Simulation summary

Q: What does HSE06 hybrid DFT give for Rh6CoNiAl8 [I4/mmm]?
A: The electronic density of states near the Fermi level (within about 0.4 eV) is 0.238 states/eV per atom.